YGaAl2O6 [R32], R3 order with 75% unlike pairs by MACE-MPA-0 (machine-learned potential) → Voigt–Reuss–Hill shear modulus 80.26 GPa, polycrystalline Young's modulus (Hill) 210.7 GPa, max. Γ phonon freq. (computed cell) 703.5 cm-1, relative energy vs. the R3 ordering with 100% heteroatomic pairs 3.870 meV per atom, νH 0.313, longitudinal wave velocity of the polycrystalline aggregate 7.750 km/s
B1 InN by PBE → Voigt–Reuss–Hill shear modulus 95.21 GPa, polycrystalline Young's modulus (Hill) 238.2 GPa, stiffness matrix element C11 252.0 GPa, stiffness matrix element C12 113.3 GPa, stiffness matrix element C44 117.8 GPa, νH 0.251
PTaBr8 [P2/m] by PET-OMat-S+D3(BJ) (machine-learned potential) → Voigt–Reuss–Hill shear modulus 10.10 GPa, polycrystalline Young's modulus (Hill) 25.08 GPa, νH 0.241
ordered In0.8Al0.2P0.4Sb0.6 [#160] by PET-MAD-S 1.6 (machine-learned potential) → Voigt–Reuss–Hill shear modulus 23.79 GPa, polycrystalline Young's modulus (Hill) 61.78 GPa, stiffness matrix element C11 85.66 GPa, stiffness matrix element C12 34.09 GPa, stiffness matrix element C13 30.78 GPa, stiffness matrix element C33 97.30 GPa